{"formula": "elementary step HCl* + O* → OH* + Cl* on Ti₅Si₃(0001) with mixed Si/Ti termination", "xc": "rev-vdW-DF2", "remark": "this method missed its lab check; the program warned about an electronic state; an adsorbed atom has sunk below the surface", "transition-state energy relative to the separately adsorbed reactants [eV]": 0.31}
{"formula": "*Al(CH₃)₂Cl → *Al(CH₃)Cl + *CH₃ on NiAl(110) (Al/Ni-terminated, Ni precoverage 22.4 nm⁻²)", "case": "lateral cell area: 0.94 nm²", "xc": "harmonic transition-state theory on rev-vdW-DF2", "remark": "this method missed its lab check on clean surfaces' barriers; the surface itself rearranges; the program warned about an electronic state; the layer rearranges into a higher form than its reference, and a lower one may exist; may be too fast, as any rise to the separated fragments isn't counted", "200 °C forward rate constant, log10(k/s⁻¹)": 11.7, "300 °C forward rate constant, log10(k/s⁻¹)": 11.9, "400 °C forward rate constant, log10(k/s⁻¹)": 12.0}
{"formula": "bare AlN(10-10)", "case": "surface N atom (bonded to 3 Al, and to Si of the adsorbate; 0.1 Å above the adsorbate-free surface's top heavy atom) beside reacted SiH3(NiPr2) (split into C6H16NSi (on Al and N) and H (on Al)), coverage 1.08 per nm²", "xc": "HSE06 ΔSCF on r2SCAN+rVV10 geometries", "remark": "its lab check passed, but had no case like this; other products may be lower", "N 1s core ionization energy (relative to the vacuum level of the surface with no adsorbate, calibrated using one experimental peak) [eV]": 402.18, "binding energy offset of the nitrogen 1s photoemission peak from the substrate's own peak [eV]": 1.06}
{"formula": "amorphous gallium zinc oxide with an atomic Ga:Zn ratio of 1:2", "case": "O atom (neighbours Zn at 1.82 Å (which has 3 O), Zn at 1.93 Å (4 O), Zn at 1.95 Å (5 O); 3.61 Å from the defect) at an O vacancy (charge +2; the missing O was bonded to 2 Ga and 2 Zn; nearest metals Zn at 2.1 Å, Ga at 2.5 Å, Ga at 2.6 Å, Ga at 2.6 Å and Zn at 2.7 Å)", "xc": "r2SCAN ΔSCF", "remark": "not checked against measurements; a learned potential made the glass; without the cell's charged background, about 0.2 eV higher per unit of positive charge", "ΔEB(O 1s) with respect to the pristine-film O average [eV]": -0.94}
{"formula": "orthorhombic ZrSi₂", "sg": "Cmcm, No. 63", "case": "Bi-on-Zr substitution (Bi_Zr), Δμi ≤ 0 and vacancy E_f ≥ 0 as the only bounds on the rich limits, no limits from other compounds", "xc": "optB86b-vdW on r2SCAN geometries", "remark": "not checked against measurements", "solution energy of Bi under Zr-rich conditions, relative to bulk Bi [eV]": 5.54, "solution energy of Bi under Si-rich conditions, relative to bulk Bi [eV]": 3.53}
{"formula": "bare wurtzite ZnO(10-10)", "case": "surface Zn atom (bonded to 3 O, and to Br of the adsorbate; level with the adsorbate-free surface's top heavy atom; Zn-O 1.94 to 2.08 Å, Zn-adsorbate Br 2.43 Å) beside reacted HBr (split into Br (on Zn) and H (on O)), coverage 0.75 per nm²", "xc": "r2SCAN ΔSCF on r2SCAN+rVV10 geometries", "remark": "its lab check passed, but had no case like this; other products may be lower", "binding energy offset of the zinc 2p3/2 photoemission peak from the substrate's own peak [eV]": 0.88, "initial-state contribution to the Zn 2p3/2 core-level shift relative to the substrate peak [eV]": 0.76, "Zn 2p3/2 final-state shift vs. the substrate line [eV]": 0.12}
{"formula": "3-atom Fe cluster supported on H-covered Ru(0001) (one full layer of H, all in fcc hollows)", "case": "energetically lowest form found, including reactive binding to the surface", "xc": "r2SCAN+rVV10", "remark": "this method missed its lab check; it reacts with the surface, and a lower structure may well be missing", "per-atom dissociation energy of the supported cluster into isolated adatoms [eV]": 0.74, "E_form per atom (vs. bulk metal) [eV]": 0.84, "per-atom atomisation energy of the adsorbed cluster into gas-phase atoms, leaving the clean slab [eV]": 4.04}
{"formula": "SiO₂(101) (α-cristobalite, 4.9 NH₂ nm⁻²)", "case": "Hf atom (bonded to 4 Cl, and to N and O of the surface) of intact adsorbed HfCl4, surface coverage 0.61 nm⁻²", "xc": "r2SCAN ΔSCF on r2SCAN+rVV10 geometries", "remark": "not checked against measurements; one of several forms of this termination; the surface is metastable, as it has a lower form; less sure for a transition metal in a compound", "shift in Hf 4f7/2 core ionisation energy relative to hafnium attached to 4 Cl in HfCl₄ gas [eV]": -2.41, "initial-state contribution to the hafnium 4f7/2 chemical shift from hafnium with 4 bonded chlorine neighbours in HfCl₄ vapour [eV]": -1.57, "Hf 4f7/2 final-state shift (screening part only) vs. Hf bonded to 4 Cl in HfCl₄(g) [eV]": -0.84}
{"formula": "gaseous Cr(CO)5(OH2)", "case": "name: aquapentacarbonylchromium", "xc": "ωB97M-V//ωB97X-D3(BJ)", "C-centred 2p character of the orbital holding the additional electron in the fragmented anion [%]": 38, "Cr-centred 3d character of the orbital holding the additional electron in the fragmented anion [%]": 29, "O-centred 2p character of the orbital holding the additional electron in the fragmented anion [%]": 21, "portion of the attached electron's MO in the fragmented anion not spanned by the occupied free-atom shells [%]": 5, "RMS radius of the excess-electron orbital in the fragmented anion [Å]": 2.0}
{"formula": "ZrSSe on PtSe₂ with the Se plane at the interface (Se-Zr-S upward), AbC CbA stacking", "case": "stacking written from the bottom layer up, anion sites capitalized, lattice mismatch fully accommodated by strain", "xc": "HSE06-D3(BJ) on r2SCAN+rVV10 geometries", "remark": "not checked against measurements; sensitive to the layer spacing, which this method didn't relax", "total energy relative to the AbC AcB stacking [meV per unit cell]": 131.67}
{"formula": "amorphous In-Ga oxide (In:Ga = 3:1)", "case": "In atom (bonded to 6 O; 2.49 Å from the defect) at interstitial H (charge +1; as a hydroxyl; nearest metals Ga at 2.5 Å, In at 2.5 Å, In at 2.6 Å, In at 2.6 Å and In at 3.1 Å)", "xc": "HSE06 on r2SCAN geometries", "remark": "such values missed their lab check, which had only other elements; a learned potential made the glass", "¹¹⁵In nuclear quadrupole coupling constant (C_Q) [MHz]": -280}
{"formula": "monoclinic HfO₂", "case": "Nb–N defect pair (Nb_Hf–Nᵢ), charge -1, spin 1/2, about C1 symmetry, nucleus: O with 1 N at 1.43 Å, 1 Nb at 2.00 Å and 3 Hf at 2.44 to 2.86 Å, part of the defect, 2.0 Å from the atom with the most spin", "xc": "PBEsol on HSE06 geometries", "remark": "this charge is never the stable one", "¹⁷O isotropic hyperfine coupling constant [MHz]": -0.52, "anisotropic part b of the ¹⁷O hyperfine interaction (A∥ = a_iso + 2b) [MHz]": 1.90, "electric quadrupole interaction constant eQV_zz/h of O-17 [MHz]": -11.0, "atomic spin population (Voronoi partitioning) [electrons]": -0.001}
{"formula": "amorphous gallium zinc oxide with an atomic Ga:Zn ratio of 5:1", "case": "O atom (bonded to 2 Ga and 2 Zn at 1.84 to 2.11 Å), defect-free quenched configuration #8", "xc": "LAK on r2SCAN geometries", "remark": "such values missed their lab check; a learned potential made the glass", "C_Q(¹⁷O) [MHz]": 2.37}
{"formula": "bare Ta(110)", "case": "Cl atom (bonded to 3 Ta of the surface) of reacted SiMe3Cl (split into C3H9Si (on Ta) and Cl (on Ta)), coverage 0.81 per nm²", "xc": "r2SCAN ΔSCF on r2SCAN+rVV10 geometries", "remark": "its lab check passed, but had no case like this; other products may be lower", "binding energy of the Cl 2p3/2 photoemission line (zero at the Fermi level, calibrated using one measured line) [eV]": 199.80}
{"formula": "single W adatom on the Cu(100) surface alloy with 25 at.% Co in the outermost layer", "xc": "PBEsol", "remark": "the same calculation in r2SCAN+rVV10 missed its lab check on metal adatoms; a lower site may have been missed; the adatom is metastable, as it's lower once it enters or rearranges the surface; functionals disagree on its spin; the added element's arrangement is assumed", "Eb of the adatom relative to the free atom (negative = bound) [eV]": -5.696}
{"formula": "cubic ScAl", "sg": "Pm3̄m, No. 221", "case": "Y diffusion via vacancies, starting from Y_Al + V_Al, lowest-energy pair with Y moved to the Sc site", "xc": "RPBE on r2SCAN geometries", "remark": "not checked against measurements; the whole cell distorts, so it may depend on the cell's size; an upper bound; activation energies built on it missed their lab check", "Em (3D) [eV]": 2.82, "E_saddle,max (solute hops) − E_min (solute–vacancy pair) [eV]": 1.84}
{"formula": "Hf₀.₅Zr₀.₅O₂ (polar orthorhombic, Pca2_1) co-doped with La on 6.25% and Ce on 3.12% of cation sites, with charge-compensating vacancies on 1.56% of the O sublattice", "case": "unstressed, one Zr₁₅Hf₁₄La₂CeO₆₃ SQS, +P to −P along the lowest unconstrained path located, 32 f.u. switched", "xc": "r2SCAN", "remark": "not checked against measurements", "activation barrier for ferroelectric switching [meV per formula unit]": 36.8}
{"formula": "4H-SiC", "case": "Pt-on-Si substitution (Pt_Si), 4H polytype, charge 0, spin 1, on the hexagonal site of Si, about Cs symmetry, nucleus: C with 3 Si at 1.85 to 1.90 Å and 1 Pt at 2.03 Å, 2.03 Å from the atom with the most spin, mean of 2 alike", "xc": "PBEsol on HSE06 geometries", "remark": "the ground state is unsure", "¹³C Fermi contact term a [MHz]": 2.32, "dipolar part of the ¹³C hyperfine interaction, (A∥ − A_iso)/2 [MHz]": 4.19, "atomic spin population (Voronoi partitioning) [electrons]": 0.136}
{"formula": "perovskite-type SrTiO₃/BaZrO₃ superlattice with (111) interfaces", "case": "2 cation planes alternating with 2, at zero stress, P1 space group, pseudo-cubic axes ordered a ≤ b ≤ c", "xc": "r2SCAN+rVV10", "remark": "not checked against measurements; functionals disagree on how polar it is; the cell is polar, so this may be a frozen ferroelectric's response; omits the quantum motion that keeps real SrTiO3 non-polar", "P_ionic from formal oxidation states [μC cm⁻²]": 1.4}
{"formula": "gas-phase ligand exchange Sc(acac)3 + BH3 → ScH(acac)2 + BH2OC(CH3)(CHC(CH3)(O))", "case": "acac: acetylacetonate", "xc": "ωB97M-V//ωB97X-D3(BJ)", "remark": "not checked against measurements", "singlet TS enthalpy at 298 K with respect to the isolated reactants (step 2 of 2) [kJ mol⁻¹]": 93.8}
{"formula": "baddeleyite (ZrO₂)", "case": "F–Nb defect pair (F_O–Nb_Zr), charge +1, spin 1/2, on the O site with 3 Zr at a mean 2.09 Å, about C1 symmetry, nucleus: Nb with 6 O at 1.99 to 2.22 Å and 1 F at 2.23 Å, part of the defect and with the most spin", "xc": "r2SCAN on HSE06 geometries", "remark": "transition-metal guests' couplings missed their lab check; the orbital term is left out, and may be large; in a test radical the isotropic part was over 25% off the all-electron value", "dipolar ⁹³Nb hyperfine coupling T (A∥ = A_iso + 2T) [MHz]": -97.5}
{"formula": "tetragonal Ta₄N₅", "sg": "I4/m, No. 87", "case": "one C atom captured by the N monovacancy, lowest-energy N site, C coordinated to 5 Ta", "xc": "PBEsol on rescaled r2SCAN geometries", "remark": "not checked against measurements", "binding energy of interstitial carbon to the vacancy excluding ZPE (positive for attraction) [eV]": 4.58, "zero-point-corrected vacancy binding energy E_bind of interstitial C (ZPE from r2SCAN, positive when binding is favorable) [eV]": 4.60}
{"formula": "cubic RuTi", "sg": "Pm3̄m, No. 221", "case": "Hf diffusion via vacancies, starting from Hf_Ru + V_Ru, lowest-energy pair with Hf moved to the Ti site", "xc": "optB86b-vdW on r2SCAN geometries", "remark": "not checked against measurements; a structure wasn't relaxed in its final electronic state; may not be converged with the cell's size; the host rearranges differently round the pair and the lone vacancy", "Eb(solute–vacancy), with Eb > 0 for attraction [eV]": 0.72}
{"formula": "alpha-Al₂O₃", "case": "C–Ge defect pair (C_O–Ge_Al), charge +1, spin 1, about C1 symmetry, nucleus: Al with 5 O at 1.82 to 2.04 Å and 1 C at 2.11 Å, 2.11 Å from the atom with the most spin", "xc": "HSE06", "aluminum-27 nuclear quadrupole coupling eQV_zz/h [MHz]": -4.06, "asymmetry of the EFG tensor": 0.88, "atomic spin population (Voronoi partitioning) [electrons]": 0.039, "s-orbital spin population in the atom's PAW sphere [electrons]": 0.004, "local p-channel spin population (PAW-sphere projection) [electrons]": 0.012, "d contribution to the site's PAW-sphere spin magnetisation [electrons]": 0.009}